Simulation summary

## GaN(10-10) passivated with a single OH on every outermost Ga and a single H on every outermost N, etch step *Ga + *OH + HF(g) + H2O(g) → *Ga-F + H2O(g) + H2O(g) (HF turning OH into H2O, with H2O as the proton's relay), 0.99 nm² surface cell
rev-vdW-DF2//r2SCAN+rVV10 results
remark: not checked against measurements
combined adsorption energy E_ads of both molecules in the pre-reaction complex (negative if favourable): -1.24 eV
E_rxn (non-interacting products minus non-interacting reactants): -0.23 eV
ΔE_r for the most favorable site identified (isolated reactants → isolated products): -0.23 eV
adsorbed product complex energy with respect to the isolated reactants: -1.21 eV
total desorption energy of the two gaseous products: 0.99 eV

## bare W(110), reaction MeSO3H → CH3O3S* + H* (by C-H scission; MeSO3H = methanesulfonic acid), 1.13 nm² cell, gas at 10 Pa
transition-state theory on r2SCAN+rVV10 results
remark: this method missed its lab check on sticking probabilities; a lower path may exist; a lower, reacted state exists; assumes that the H is carried off; with estimated vibrations
log10 of the net rate per site in s⁻¹ at 150 °C, ignoring competing reactions: 4.4
log10 of the net rate per site in s⁻¹ at 250 °C, ignoring competing reactions: 4.3
log10 of the net rate per site in s⁻¹ at 350 °C, ignoring competing reactions: 4.1
log10 of the net rate per site in s⁻¹ at 450 °C, ignoring competing reactions: 3.7

## amorphous Si₃N₄ with 4.3 NH₂ and 4.3 NH per 100 Å² of surface, SiH2I2 adsorbed, 1.16 nm² supercell
rev-vdW-DF2//r2SCAN+rVV10 results
remark: not checked against measurements; one patch of a glass that a learned potential made; the adsorbed molecule has a nearly broken bond; the slab has a lower form
molecular E_ads, negative for exothermic adsorption: -0.92 eV

## polar o-HfO₂ with 18.8% of the cations replaced by Ga and 4.69% of the O sites left vacant as compensation, no applied stress, random alloy modelled by one Hf₂₆Ga₆O₆₁ SQS, single-domain, axis convention: 1 the longest axis, 3 parallel to P on the fluorite-referenced branch
PBEsol results
remark: not checked against measurements
stiffness coefficient C11: 283 GPa
stiffness coefficient C22: 329 GPa
stiffness coefficient C33: 321 GPa
stiffness coefficient C23: 111 GPa
stiffness coefficient C13: 87 GPa
stiffness coefficient C12: 120 GPa